Calculated properties

orthorhombic ZnSiAsP (space group I212121) by r2SCAN50 (remark: doubtful: it includes the strain energy of another functional's geometry) -> energy of mixing from ZnSiP2 and ZnSiAs2 in the I-42d structure 7.387 meV/atom
monoclinic Zn2Si2AsP3 (space group C2) by r2SCAN50 (remark: doubtful: it includes the strain energy of another functional's geometry) -> energy of mixing from ZnSiP2 and ZnSiAs2 in the I-42d structure 3.882 meV/atom